First-principles data

[r2SCAN meta-GGA] orthorhombic Al8Co3Ir5 in Amm2, orthorhombic (remark: doubtful: it includes the strain energy of another functional's geometry): E_form = -0.87 eV/atom